When electrons in Nb2S9 [P-1] is calculated with r2SCAN+SOC (remark: The undoped crystal's own electrons and holes change the coefficient by 10 μV/K or more up to 10¹⁸ per cm³ at 900 K, and the second set's often at heavier doping and lower temperature too. Those values hang on the gap, and on giving electrons and holes the same relaxation time. r2SCAN usually makes a gap too narrow. HSE06 gives these bands a gap of 2.04 eV), the thermopower S with 1e+18 carriers/cm³ at 300 K is -635 uV/K, the thermopower S with 1e+19 carriers/cm³ at 300 K is -437 uV/K, the thermopower S with 1e+20 carriers/cm³ at 300 K is -243 uV/K and the thermopower S with 1e+21 carriers/cm³ at 300 K is -75 uV/K. When holes in the valence band of NbBi₃O₇ [No. 20] is calculated with r2SCAN+SOC, the thermopower S with 1e+18 carriers/cm³ at 300 K is 694 uV/K, the thermopower S with 1e+19 carriers/cm³ at 300 K is 496 uV/K, the thermopower S with 1e+20 carriers/cm³ at 300 K is 302 uV/K and the thermopower S with 1e+21 carriers/cm³ at 300 K is 123 uV/K. When holes in the valence band of NbSiSb [No. 129] is calculated with r2SCAN+SOC (remark: The undoped crystal's own electrons and holes change the coefficient by 10 μV/K or more up to 10²¹ per cm³ at 300 K, up to 10²¹ at 600 K and up to 10²¹ at 900 K, and the second set's often at heavier doping and lower temperature too. Those values, of which some even have their sign reversed, hang on the overlap, and on giving electrons and holes the same relaxation time. HSE06 gives these bands no gap), the thermopower S with 1e+18 carriers/cm³ at 300 K is -7 uV/K, the thermopower S with 1e+19 carriers/cm³ at 300 K is -7 uV/K, the thermopower S with 1e+20 carriers/cm³ at 300 K is -7 uV/K and the thermopower S with 1e+21 carriers/cm³ at 300 K is 3 uV/K. When n-type conduction in NbIrSr₂O₆ [No. 12] is calculated with HSE06+SOC, the thermopower S with 1e+18 carriers/cm³ at 300 K is -600 uV/K, the thermopower S with 1e+19 carriers/cm³ at 300 K is -403 uV/K, the thermopower S with 1e+20 carriers/cm³ at 300 K is -215 uV/K and the thermopower S with 1e+21 carriers/cm³ at 300 K is -53 uV/K. We ran HSE06+SOC on holes in the valence band of TaMg₂LaN₄ [No. 31] and found that its thermopower S with 1e+18 carriers/cm³ at 300 K is 636 uV/K, its thermopower S with 1e+19 carriers/cm³ at 300 K is 438 uV/K, its thermopower S with 1e+20 carriers/cm³ at 300 K is 244 uV/K and its thermopower S with 1e+21 carriers/cm³ at 300 K is 83 uV/K. We ran HSE06+SOC on holes in the valence band of TlKCl₄ [No. 88] (remark: The holes are so heavy that they may hop rather than move in bands, which the calculation assumes) and found that its thermopower S with 1e+18 carriers/cm³ at 300 K is 738 uV/K, its thermopower S with 1e+19 carriers/cm³ at 300 K is 540 uV/K, its thermopower S with 1e+20 carriers/cm³ at 300 K is 343 uV/K and its thermopower S with 1e+21 carriers/cm³ at 300 K is 157 uV/K. We ran r2SCAN+SOC on holes in the valence band of HgC₁₂N₆H₈Br₂ [No. 2] (remark: The undoped crystal's own electrons and holes change the coefficient by 10 μV/K or more up to 10¹⁸ per cm³ at 900 K, and the second set's often at heavier doping and lower temperature too. Those values hang on the gap, and on giving electrons and holes the same relaxation time. r2SCAN usually makes a gap too narrow. HSE06 gives these bands a gap of 2.51 eV) and found that its thermopower S with 1e+18 carriers/cm³ at 300 K is 650 uV/K, its thermopower S with 1e+19 carriers/cm³ at 300 K is 452 uV/K, its thermopower S with 1e+20 carriers/cm³ at 300 K is 256 uV/K and its thermopower S with 1e+21 carriers/cm³ at 300 K is 82 uV/K. When holes in the valence band of Cs₄Sb₂O₅ [No. 8] is calculated with r2SCAN+SOC, the thermopower S with 1e+18 carriers/cm³ at 300 K is 655 uV/K, the thermopower S with 1e+19 carriers/cm³ at 300 K is 458 uV/K, the thermopower S with 1e+20 carriers/cm³ at 300 K is 270 uV/K and the thermopower S with 1e+21 carriers/cm³ at 300 K is 106 uV/K. We ran r2SCAN+SOC on holes in the valence band of Pb₂K₂Ge₂O₇ [No. 147] and found that its thermopower S with 1e+18 carriers/cm³ at 300 K is 680 uV/K, its thermopower S with 1e+19 carriers/cm³ at 300 K is 482 uV/K, its thermopower S with 1e+20 carriers/cm³ at 300 K is 286 uV/K and its thermopower S with 1e+21 carriers/cm³ at 300 K is 109 uV/K. We ran r2SCAN+SOC on electrons in 2H-SiC [P63mc] and found that its thermopower S with 1e+18 carriers/cm³ at 300 K is -423 uV/K, its thermopower S with 1e+19 carriers/cm³ at 300 K is -230 uV/K and its thermopower S with 1e+20 carriers/cm³ at 300 K is -78 uV/K. We ran r2SCAN+SOC on holes in the valence band of Pd₂P₂O₇ [No. 15] (remark: The undoped crystal's own electrons and holes change the coefficient by 10 μV/K or more up to 10¹⁹ per cm³ at 900 K, and the second set's often at heavier doping and lower temperature too. Those values, of which some even have their sign reversed, hang on the gap, and on giving electrons and holes the same relaxation time. r2SCAN usually makes a gap too narrow. HSE06 gives these bands a gap of 2.85 eV; The holes are so heavy that they may hop rather than move in bands, which the calculation assumes) and found that its thermopower S with 1e+18 carriers/cm³ at 300 K is 794 uV/K, its thermopower S with 1e+19 carriers/cm³ at 300 K is 595 uV/K, its thermopower S with 1e+20 carriers/cm³ at 300 K is 397 uV/K and its thermopower S with 1e+21 carriers/cm³ at 300 K is 197 uV/K. We ran r2SCAN+SOC on n-type conduction in Ca₄SrTe₅ [No. 139] and found that its thermopower S with 1e+18 carriers/cm³ at 300 K is -487 uV/K, its thermopower S with 1e+19 carriers/cm³ at 300 K is -292 uV/K, its thermopower S with 1e+20 carriers/cm³ at 300 K is -114 uV/K and its thermopower S with 1e+21 carriers/cm³ at 300 K is -30 uV/K. We ran HSE06+SOC on electrons in CaTiO3 [Imma] and found that its thermopower S with 1e+18 carriers/cm³ at 300 K is -551 uV/K, its thermopower S with 1e+19 carriers/cm³ at 300 K is -356 uV/K, its thermopower S with 1e+20 carriers/cm³ at 300 K is -183 uV/K and its thermopower S with 1e+21 carriers/cm³ at 300 K is -84 uV/K. We ran r2SCAN+SOC on n-type conduction in Li₂KAs [No. 59] and found that its thermopower S with 1e+18 carriers/cm³ at 300 K is -330 uV/K, its thermopower S with 1e+19 carriers/cm³ at 300 K is -150 uV/K and its thermopower S with 1e+20 carriers/cm³ at 300 K is -44 uV/K. We ran r2SCAN+SOC on n-type conduction in Sn₂Cd₂AsP₃ [No. 5] (remark: The undoped crystal's own electrons and holes change the coefficient by 10 μV/K or more up to 10¹⁸ per cm³ at 900 K, and the second set's often at heavier doping and lower temperature too. Those values hang on the gap, and on giving electrons and holes the same relaxation time. r2SCAN usually makes a gap too narrow. HSE06 gives these bands a gap of 0.99 eV) and found that its thermopower S with 1e+18 carriers/cm³ at 300 K is -153 uV/K and its thermopower S with 1e+19 carriers/cm³ at 300 K is -49 uV/K. When holes in the valence band of BiSe₂ [No. 12] is calculated with r2SCAN+SOC (remark: The undoped crystal's own electrons and holes change the coefficient by 10 μV/K or more up to 10¹⁸ per cm³ at 600 K and up to 10¹⁹ at 900 K, and the second set's often at heavier doping and lower temperature too. Those values hang on the gap, and on giving electrons and holes the same relaxation time. r2SCAN usually makes a gap too narrow. HSE06 gives these bands a gap of 0.70 eV), the thermopower S with 1e+18 carriers/cm³ at 300 K is 440 uV/K, the thermopower S with 1e+19 carriers/cm³ at 300 K is 250 uV/K, the thermopower S with 1e+20 carriers/cm³ at 300 K is 105 uV/K and the thermopower S with 1e+21 carriers/cm³ at 300 K is 47 uV/K.